Computed values

- H-terminated Si(001)-(2×1) with nonrebonded SB steps, reaction H* + H* → H2(g) (recombinative desorption) at two neighbouring atoms of a step's edge (Si-H and Si-H), 4.73 nm² cell: RPBE//r2SCAN+rVV10 (remark: r2SCAN+rVV10 missed its lab check on barriers; a spin crossing wasn't calculated; its electronic state is in doubt) E_b,rev referenced to the adsorbed products 0.21 eV